{"formula": "InGaZnO₄ (amorphous, quench rate = 3 K/ps)", "case": "Ga atom (bonded to 4 O; 3.33 Å from the defect) at interstitial H (charge +1; as a hydroxyl; nearest metals Zn at 2.4 Å, Zn at 2.5 Å, In at 2.6 Å, In at 2.8 Å and Ga at 3.3 Å)", "xc": "LAK on r2SCAN geometries", "remark": "such values missed their lab check; a learned potential made the glass", "C_Q (e²qQ/h) of ⁷¹Ga [MHz]": 22.0}
{"formula": "amorphous gallium zinc oxide with an atomic Ga:Zn ratio of 5:1", "case": "Ga atom (with a share of the trapped electrons; neighbours O at 1.92, 2.07 and 2.16 Å; H at 1.70 Å; nearest metal Ga at 2.54 Å; 1.17 Å from the defect) at an O vacancy holding one H (charge -1; as H on metal; the missing O was bonded to 2 Ga and 1 Zn; nearest metals Ga at 1.2 Å, Ga at 1.8 Å, Zn at 2.5 Å, Ga at 3.3 Å and Ga at 3.3 Å)", "xc": "HSE06 on r2SCAN geometries", "remark": "such values missed their lab check; a learned potential made the glass; metals trap two of the electrons, and in HSE06 such forms are almost never as stable as charge +1; the sign means little, as η is near 1", "C_Q (e²qQ/h) of ⁷¹Ga [MHz]": 22.5, "asymmetry parameter η of the electric field gradient tensor": 0.90}